At the LC-ωPBE-D3(BJ)/SMD//B3LYP-D4 level, the Si-O bond-breaking reaction of water with the borosilicate glass model Si(OH)3-OB(OH)2 in aqueous solution (aided by NH3) (associative pathway, 3 additional explicit waters, etchant concentration 1 mol/L) (remark: this method missed its lab check) shows a maximum Gibbs energy rise from the reactants or any minimum to a later transition state at 25 °C of 53.5 kJ mol⁻¹ and a log₁₀(k_TST/s⁻¹) per bond (25 °C, [etchant] = 1 M) of 3.4. According to LC-ωPBE-D3(BJ)/SMD//B3LYP-D4, the wet chemical oxidation of the In-As bond in InAs (cluster model InCl2(H2O)-AsH2) by aqueous Br2 (3 addl. explicit H2O, 1 M etchant, alt. path (not lowest found), stepwise oxidation) (remark: this method missed its lab check; rough, as a constrained structure stands in for a saddle; the metal has fewer neighbors than in many solids, so may react far more easily than its film; the metal may hold too few waters; ωB97M-V's barriers on metals are below measured ones) has a maximum Gibbs energy rise from the reactants or any minimum to a later transition state at 25 °C of 12.3 kJ mol⁻¹. According to LC-ωPBE-D3(BJ)/SMD//B3LYP-D4, the aqueous cleavage of the Si-Si bond of SiF-Si at a corner of a ten-atom cage cut from silicon and capped with H, as on a (111) face (a cluster model of silicon) by HF with H3O⁺ (3 further explicit waters, etchant at 1 mol/L, its parts already together, an alternative to the lowest path found, associative path) (remark: this method missed its lab check; rough, as a constrained structure stands in for a saddle) has a maximum Gibbs energy rise from the reactants or any minimum to a later transition state at 25 °C of 147.1 kJ mol⁻¹. At the r2SCAN-D4/SMD//B3LYP-D4 level, the reaction SiF3-SiH2OH + OH⁻ (Si-Si cleavage, aqueous, Si cluster model) (associative pathway, 3 additional explicit waters, etchant concentration 1 mol/L) (remark: this method missed its lab check) shows a maximum Gibbs energy rise from the reactants or any minimum to a later transition state at 25 °C of 100.9 kJ mol⁻¹ and a log₁₀(k_TST/s⁻¹) per bond (25 °C, [etchant] = 1 M) of -4.9. According to LC-ωPBE-D3(BJ)/SMD//B3LYP-D4, Si-Ge bond breaking by H2O in the water-solvated Si(GeH3)(OH)2-GeH3 cluster model of SiGe (no further explicit waters, etchant at 1 mol/L, an alternative to the lowest path found, direct path with no adduct) (remark: this method missed its lab check; ωB97M-V's barriers for Ge and SiGe are far above those from measured etch rates) has a maximum Gibbs energy rise from the reactants or any minimum to a later transition state at 25 °C of 146.4 kJ mol⁻¹. At the PBE0-D3(BJ)/SMD//B3LYP-D4 level, the oxidation of the Si-Si linkage in SiHF2-SiH3 (a molecular model of silicon) in aqueous media with H2SO5 as the oxidant (3 additional explicit water molecules, 1 M preassociated etchant, stepwise oxidation) (remark: this method missed its lab check) shows a maximum Gibbs energy rise from the reactants or any minimum to a later transition state at 25 °C of 58.6 kJ mol⁻¹ and a log10 of the pseudo-first-order Eyring rate constant per bond in s⁻¹ at 25 °C and 1 mol/L preassociated etchant of 2.5. At the DLPNO-CCSD(T)/CBS//B3LYP-D4 plus ωB97M-V/SMD solvation level, the aqueous cleavage of the Si-O bond of Si(NH2)2(OH)-OSiH3 (a cluster model of silicon oxynitride) by water (3 further explicit waters, in pure water, a second alternative to the lowest path found, associative path) (remark: this method missed its lab check) shows a maximum Gibbs energy rise from the reactants or any minimum to a later transition state at 25 °C of 75.9 kJ mol⁻¹. At the ωB97M-V/SMD//B3LYP-D4 level, Zn-S bond breaking by H2O in the water-solvated Zn(OH)(H2O)2-SH cluster model of ZnS (hydrolysis in pure water, 3 additional explicit water molecules) (remark: this method missed its lab check; the metal has fewer neighbors than in many solids, so may react far more easily than its film; the metal may hold too few waters; ωB97M-V's barriers on metals are below measured ones) shows a maximum Gibbs energy rise from the reactants or any minimum to a later transition state at 25 °C of 62.6 kJ mol⁻¹ and a lg(k/s⁻¹) per bond from Eyring theory in pure H2O at 25 °C of 1.8.